| compound | system | theory | remark | enthalpy of mixing from the two-dimensional end members Pt$_{4}$SeS$_{7}$ and Zr$_{4}$SeS$_{7}$ of the same structure type [meV atom⁻¹] |
|---|---|---|---|---|
| Zr3PtSeS7 | sheet | PET-OMat-S+D3(BJ) (machine-learned potential) | doubtful: the cell and its end members may not have kept one structure | 70.07 |